First-principles data

| Crystal | Symmetry | Case | Functional | Remark | Result |
|---|---|---|---|---|---|
| gaseous ScH(NEtMe)2 | - | name: bis(ethylmethylamido)hydridoscandium | r2SCAN-D4//ωB97X-D3(BJ) | not checked against measurements | vertical ionization energy 7.24 eV; adiabatic ionization energy (AIE) including structural rearrangement of the cation 6.93 eV; electron affinity E(optimized neutral) − E(optimized anion) 0.44 eV; E(neutral) − E(anion) at the anion's equilibrium geometry 0.62 eV |
| Ru | P6_3/mmc | vacancy-assisted Ca migration, Ru-site substitutional–vacancy pair, vacancy also on the Ru site | RPBE on r2SCAN geometries | not checked against measurements | barrier to long-range 3D migration 2.13 eV; Eb(solute–vacancy), with Eb > 0 for attraction 0.84 eV |
| Ti2AlC | P6_3/mmc | Ni_C | r²SCAN | - | magnetic moment on the Ni atom 0 μB; V_rel 4.0 Å³; shortest Ni-Al interatomic distance 2.21 Å; shortest Ni-Ti interatomic distance 2.67 Å |
| shorted wurtzite-Al0.67Sc0.33N (0001) capacitor with Pt(111) as the lower and Au(111) as the upper electrode | - | 8 cation planes thick, ordered alloy with zigzag chains of the rarer cation, fcc Pt and fcc Au strained to fit the film, abrupt single-domain model | RPBE on r2SCAN+rVV10 geometries | not checked against measurements; such voltages were far off in lab checks, mostly with the wrong sign | built-in voltage Vbi (top minus bottom electron barrier, D = 0) -0.07 V |
| an adatom of Ni on free-standing monolayer MoS2 (2H) under 2% biaxial tension | - | - | HSE | such values missed their lab check | (+/0) thermodynamic transition level above the valence band edge 0.82 eV; (+/0) thermodynamic transition level below the conduction band edge 0.93 eV; CTL (+1/0) w.r.t. vacuum -5.46 eV |
| H3PO4-induced Si–C bond scission in Si(OH)2F–CH3 (low-k OSG cluster model) in water | - | with 3 extra explicit water molecules and 1 M etchant, via an associative route | ωB97M-V/SMD//B3LYP-D4 | this method missed its lab check | relative Gibbs energy of the pre-reactive complex (25 °C, separated reactants as zero) 17.7 kJ/mol; G(TS1) − G(separated reactants) for Si–O formation at 25 °C 47.6 kJ/mol; Gibbs free energy change for forming the intermediate adduct from the separated reactants at 25 °C 41.6 kJ/mol; Gibbs free energy change from the separate reactants to transition state 2 (Si–C bond rupture with 2 H transfers) at 25 °C 170.1 kJ/mol; free energy of the product complex with respect to the isolated reactants at 25 °C -65.4 kJ/mol |
| non-crystalline Al3O3N | - | reaction Al-O + NH3 → Al-NH2 + H-O of one molecule with one Al-O bond, at one 1.78 Å bond picked for a low transition state and for a low product, with the attacked Al bonded to 4 O and 1 N, and the leaving O to 3 Al at angles of 131° and 134° to the bond | r2SCAN+rVV10 | not checked against measurements; a learned potential made the glass; other bonds change too; the search is unsure in glasses with a metal | reactant complex energy with respect to the isolated molecule and the empty glass 0.40 eV |
| polar orthorhombic (Pca21) ZrO2 with Mg on 6.25% of the cation sites and compensating vacancies on 3.12% of the O sites | - | (001) film at 0% biaxial strain, one quasi-random Zr30Mg2O62 cell, uniform polarization reversal with oxygen crossing the cation planes, through Pbcm | HSE06 on r2SCAN+rVV10 geometries | the polar phase is strongly distorted; includes an atom's hop to another site | calculated VBM–CBM gap (at the transition state) 4.94 eV |
| amorphous In2O3 (a-In2O3) | - | O atom (bonded to 3 In; 2.67 Å from the defect) at an O vacancy (charge 0; the missing O was bonded to 4 In; nearest metals In at 1.7 Å, In at 2.2 Å, In at 2.3 Å, In at 2.6 Å and In at 3.8 Å) | LAK on r2SCAN geometries | such values missed their lab check; a learned potential made the glass; it may ionize in a larger cell; includes a lasting rearrangement of the glass | ¹⁷O QCC (C_Q) -2.70 MHz |
| the gas-phase dissociation Sc(OAc)3 → Sc(OAc)2 + OAc | - | - | B2GP-PLYP-D3(BJ)//ωB97X-D3(BJ) | not checked against measurements | bond dissociation energy at 0 K 5.89 eV |
| amorphous indium gallium zinc oxide with an atomic ratio of In:Ga:Zn = 3:1:1 | - | H atom (neighbours Zn at 1.63 Å (which has 3 O), In at 1.87 Å (5 O), In at 2.29 Å (5 O); nearest O at 2.44 and 2.55 Å) at interstitial H (charge -1; as H on metal; nearest metals Zn at 1.6 Å, In at 1.9 Å, In at 2.3 Å, Zn at 3.0 Å and Zn at 3.5 Å) | r²SCAN | such values missed their lab check, which had only other elements; a learned potential made the glass; usually not the lowest form at this charge | ²H QCC (C_Q) 0.066 MHz; quadrupolar asymmetry parameter ηQ 0.54 |
| amorphous indium gallium zinc oxide with an atomic ratio of In:Ga:Zn = 2:1:3 | - | Zn atom (bonded to 4 O at 1.92 to 2.00 Å), pristine structure from quench run 7 | r²SCAN | such values missed their lab check; a learned potential made the glass | ⁶⁷Zn NMR quadrupolar coupling parameter C_Q -12.6 MHz; quadrupolar asymmetry parameter ηQ 0.84 |
| C | Fd-3m | Bi on C's site, neutral, 1 unpaired electron | r2SCAN + T-matrix and Boltzmann transport | this method missed its lab check; leaves out scattering by the defect's spin or reorientation | κ_lat(300 K) at a defect concentration of 1×10¹⁷ cm⁻³ 2300 W m-1 K-1; κ_lat(300 K) at a defect concentration of 1×10¹⁸ cm⁻³ 2090 W m-1 K-1; κL at room temperature with 1 × 10¹⁹ defects/cm³ 1320 W m-1 K-1; κph (T = 300 K, N_def = 1 × 10²⁰ cm⁻³) 352 W m-1 K-1 |
| β-Ga2O3 | C2/m | N_O–Li_Ga complex, defect charge 0, electron spin 1/2, O site with 3 O–Ga bonds averaging 1.91 Å and Ga site with 6 Ga–O bonds averaging 2.00 Å, symmetry approx. C1 | PBEsol on HSE06 geometries | - | net unpaired spin on all gallium atoms combined 0.01 electrons; net unpaired spin on all lithium atoms combined 0.01 electrons; net unpaired spin on all nitrogen atoms combined 0.66 electrons; net unpaired spin on all oxygen atoms combined 0.33 electrons |
| otherwise bare GaN (10-10) face strained +1.5% parallel to the surface | - | reaction NH3(g) + CH3* → NH2* + CH4(g) (exchange with a surface group; the molecule's H atom bonds to the surface group's C atom, and the rest of the molecule stays on the surface) at a surface Ga atom, H on an adjacent N, 1.35 nm² surface cell | ωB97M-V//r2SCAN+rVV10 | not checked against measurements | energy of adsorption before reaction, with negative values for bound states -1.61 eV; ΔE_rxn from the separated reactants to the separated products -0.33 eV; pre-desorption reaction energy, from separated reactants to adsorbed products -0.24 eV |
| bare Ge(100) slab with p(2×2) dimer buckling | - | C atom (in C5O5W; bonded to O and W; one of 5 alike) of reacted W(CO)6 (split into C5O5W (on Ge) and CO (on Ge)), coverage = 0.78/nm2 | r2SCAN ΔSCF on r2SCAN+rVV10 geometries | its lab check passed, but had no case like this; other products may be lower; less sure, as electrons probably drifted into a level that the hole pulls down | binding energy Eb of the carbon 1s level with respect to the vacuum level of the surface without adsorbates (calibrated to one measured line) 291.08 eV |
| diamond(110) covered with H | - | neutral S atom on C's site, periodic surface cell, 1.07 nm² | r2SCAN+rVV10 | a carrier lies partly on the slab's underside; the dopant has lost some of that site's bonds; the reference's carrier lies at the surface, so it depends on that one's depth | net atomic charge of S from Bader analysis, second layer 0.52 e |
| sapphire (Al2O3) | - | Mn_Al, net magnetization 4 μB (q = 0), 5 μB (q = -1) | r²SCAN | - | generalized coordinate change ΔQ, charge states 0/-1 1.93 amu^½ Å; largest single-atom relaxation between charge states 0 and -1 0.19 Å |
| hydroxylated anatase TiO2(001), with 4.7 terminal OH per nm² | - | surface O atom (bonded to H and Ti, and to Ti of the adsorbate; 0.3 Å above the adsorbate-free surface's top heavy atom) beside the adsorbed product of the step O-H* + TiI4 → O-TiI3* + HI, coverage 0.78 per nm² | r2SCAN on r2SCAN+rVV10 geometries | the real surface's full reconstruction is left out; the product may have lower forms | ground-state Bader charge of O -1.26 e; Bader charge on O in the core-hole state, including the charge of the hole -0.82 e |
| SiC | F-43m | under (001)[110] shear, all other stress components relaxed | r²SCAN | - | τ_true at shear strain γ = 21% 46.1 GPa; τ_true at shear strain γ = 24.5% 49.7 GPa; τ_true at shear strain γ = 28% 50.1 GPa; τ_true at shear strain γ = 28.5% 50.0 GPa; τ_true at shear strain γ = 28.9% 49.2 GPa |
| bare Cu(111) | - | C atom (bonded to 3 H and S; one of 2 alike) of intact adsorbed Me2S2, coverage 1.14 per nm² | r2SCAN+rVV10 | at best metastable, as a reacted form is lower | r(C-H) 1.09 Å; r(C-S) 1.82 Å; vertical distance above the highest heavy atom of the adsorbate-free surface 3.3 Å |
| O vacancy decorated with 2 H atoms in the interfacial region of Al2O3 on GaN(0001) | - | depth 4.8 Å in a-Al2O3 from interface 1 with the Ga face (0001) of GaN | HISS | one site in one model; shallow levels aren't counted; the passivant doesn't stay bonded at the defect; a nearby site is lower; a lower state of another sort isn't counted | q(EF = E_VBM), GaN 4 e; most stable defect charge when the Fermi energy is at the bottom of the GaN conduction band 0.00 e |
| near-interface V_O, amorphous Al2O3 on 1L MoS2 | - | d = 6.2 Å from interface 1 into a-Al2O3, local coordination 3 × Al | r2SCAN+rVV10 | one site in one model; a nearby site is lower; a lower state of another sort isn't counted; includes a wider rearrangement of the stack; not converged with the cell's size; a lower structure may be missing; the same calculation in HSE06 missed its lab check | disproportionation energy U_eff for 2 D^q → D^(q+1) + D^(q−1), q = +1 -0.85 eV |
| IrF6(a) → IrF5(a) + F(a) on the Ir(211) surface with a preadsorbed oxygen density of 7.3 atoms/nm² | - | cell cross-section 1.09 nm^2 | rev-vdW-DF2 | this method missed its lab check on clean surfaces' barriers; the layer rearranges into a higher form than its reference, and a lower one may exist; any barrier to entering the layer is left out | transition-state energy relative to the gas-phase reactant -0.67 eV |
| ZnTe | - | Al_Zn–Al_Zn complex, charge 0, Cs symmetry, local vibrational mode: the highest of 5, shared by the defect's Al and Al | r²SCAN | - | harmonic frequency 389 cm⁻¹; ω_harm (64-site cell, 1 k-point) 389 cm⁻¹ |
| 2H-WS2 | - | C_S–C_S complex, 2H polytype, at the measured lattice, charge 0, D3h symmetry, local vibrational mode: the 5th highest of 5, mostly of atoms other than the defect's C and C, in a phonon gap | r²SCAN | - | fraction of the mode's kinetic energy on a W atom 2.03 Å from the defect's C atom (largest fraction among 3 such atoms) 0.27; 2nd highest kinetic energy distribution (KED) fraction among the 3 tungsten atoms 2.03 Å from the defect's carbon 0.27; fraction of the mode's kinetic energy on a W atom 2.03 Å from the defect's C atom (3rd largest fraction among 3 such atoms) 0.26 |
| vacant O site near the junction of SiO2 with the (001) surface of Ge | - | 0.5 Å into the amorphous SiO2 from interface 1, total charge +1, reaction: Si-H-Ge → Si-Ge + H on a nearby anion | HISS + transition-state theory with a kT/h prefactor | one path at one site in one model; not checked against measurements | log₁₀ of the forward reaction rate (s⁻¹) including zero-point energy at 125 °C -10.7; log₁₀ of the forward reaction rate (s⁻¹) including zero-point energy at 400 °C -0.8 |
| amorphous In-Ga-Zn oxide (In:Ga:Zn = 1:1:2) | - | O atom (bonded to 1 In, 1 Ga and 1 Zn; 3.54 Å from the defect) at interstitial H (charge -1; as a hydroxyl; nearest metals Zn at 2.2 Å, In at 2.4 Å, Zn at 2.4 Å, Zn at 2.7 Å and Zn at 3.0 Å) | r²SCAN | not checked against measurements; a learned potential made the glass; it may ionize in a larger cell; metals trap two of the electrons, and in HSE06 such forms are almost never as stable as charge +1; without the cell's charged background, about 0.2 eV higher per unit of positive charge; with the core hole its sign may differ | initial-state ΔBE(O 1s) vs. the O mean in the defect-free film -0.27 eV; change in the atom's initial-state O 1s binding energy on introducing the defect -0.12 eV |
| AlN | - | Si_Al–Ca_Al complex, charge +1, C1 symmetry, local vibrational mode: the only one, mainly a stretch of N-Si | PBEsol at r2SCAN's lattice | may lie within the host's longitudinal optical band | harmonic frequency 899 cm⁻¹ |
| hydroxylated (101) surface of α-cristobalite SiO2, 4.9 OH nm⁻², all single silanols | - | reaction O-V(NEtMe)3* → O-V(NEtMe)(NMeCHMe)* + HNEtMe (hydrogen transfer between ligands; following O-H* + V(NEtMe)4 → O-V(NEtMe)3* + HNEtMe; the grafted V is bonded to one O of the surface), periodic surface cell, 1.63 nm² | transition-state theory on ωB97M-V//r2SCAN+rVV10 with a CCSD(T) cluster correction | not checked against measurements | log10 k (k in s⁻¹) at 100 °C -9.8; log10 k (k in s⁻¹) at 200 °C -5.0; log10 k (k in s⁻¹) at 300 °C -2.0; log10 k (k in s⁻¹) at 400 °C 0.2 |
| amorphous In-Ga oxide (In:Ga = 1:5) | - | Ga atom (bonded to 5 O; 3.54 Å from the defect) at an O vacancy holding one H (charge -1; as H on metal; the missing O was bonded to 3 Ga; nearest metals Ga at 1.4 Å, Ga at 1.9 Å, Ga at 2.0 Å, Ga at 3.2 Å and Ga at 3.5 Å) | LAK on r2SCAN geometries | such values missed their lab check; a learned potential made the glass; metals trap two of the electrons, and in HSE06 such forms are almost never as stable as charge +1 | C_Q (e²qQ/h) of ⁷¹Ga 23.1 MHz |
| interstitial H in amorphous In-Hf oxide (In:Hf = 5:1) | - | charge +1, as a hydroxyl whose O is bonded to In at 2.27 Å, In at 2.28 Å, In at 2.32 Å, with the next O 1.87 Å from H | r²SCAN | a learned potential made the glass; this method's wavenumbers just missed their lab check | harmonic wavenumber of the O–H stretching mode 3406 cm⁻¹; O–H distance 0.982 Å; QTAIM charge of H 0.59 e |